{"compound": "Cu2O(100) with bridging OH at an areal density of 5.6/nm², standing in for copper's native oxide", "system": "reaction O-H* + Ru(dmpd)2 → O-Ru(dmpd)* + Hdmpd (Ru(dmpd)2 = bis(2,4-dimethylpentadienyl)ruthenium), in-plane cell area 1.43 nm²", "method": "rev-vdW-DF2//r²SCAN+rVV10", "remark": "r2SCAN+rVV10 missed its lab check on barriers; the saddle may be that of another motion", "surface reaction barrier starting from the adsorbed state [eV]": 1.15, "TS energy relative to separated reactants [eV]": 0.40}